DFT results

compound  system  functional  remark  q_Bader(attacked Si) [e]  QTAIM charge of the leaving C atom [e]  Bader charge on the Cl atom of the molecule [e]  net atomic charge of the transferred H from Bader analysis [e]
hydrogenated amorphous silicon carbonitride (SiCN:H) with 39% H (modelled as Si36N22C28H54)  reaction Si-C + HCl → Si-Cl + H-C of one molecule with one Si-C bond, at one 1.89 Å bond picked for a low transition state and for a low product, with the attacked Si bonded to 1 H, 1 N and 2 C, and the leaving C to 1 H and 3 Si at angles of 90°, 110° and 146° to the bond, in the product  r²SCAN+rVV10  the glass is a bond-switching model  2.86  -1.41  -0.78  0.01